monoclinic TlUCl4 (C2/c) | r²SCAN+U | NV (300 K): 6.9e+19 cm^-3 | energy separation to the next valence band of the same spin: 0.07 eV | E_VBM − E_VBM(opposite spin): 1.97 eV
CuZn2 (Cmcm) | r²SCAN (remark: metallic, and in good metals electrons carry most of the heat) | B/G: 2.39 | speed of sound (longitudinal): 4.76 km s⁻¹ | transverse sound velocity: 2.47 km s⁻¹ | vm: 2.76 km s⁻¹ | characteristic Debye temperature Θ: 350 K | minimum lattice thermal conductivity: 0.98 W/(m K)
KSrFeCl5 (C2/c) | r²SCAN+U+rVV10 | calculated lowest direct bandgap: 2.99 eV
orthorhombic PbMnO(BO3) (Pnma) | r²SCAN+U | saturation magnetic polarisation Js: 0.53 T
monoclinic C40H26K2O8 (C2/c) | r²SCAN+rVV10 | ρ_calc: 1.68 g cm⁻³
monoclinic C20H14F2N2 (P21/c) | r²SCAN+rVV10 | average electron effective mass: 1.90 mₑ
monoclinic Ba2GeAs2 (P21/c) | r²SCAN+rVV10 | elastic shear modulus: 24.4 GPa | elastic modulus: 60.6 GPa | Poisson ratio: 0.24 | ρ_calc: 5.29 g cm⁻³ | K: 38.9 GPa | universal anisotropy index (5G_V/GR + KV/KR − 6): 0.68
LaRh5Sb2 (Immm) | r²SCAN (remark: metallic, and in good metals electrons carry most of the heat) | B/G: 2.96 | speed of sound (longitudinal): 4.77 km s⁻¹ | transverse sound velocity: 2.30 km s⁻¹ | vm: 2.59 km s⁻¹ | characteristic Debye temperature Θ: 290 K | minimum lattice thermal conductivity: 0.74 W/(m K)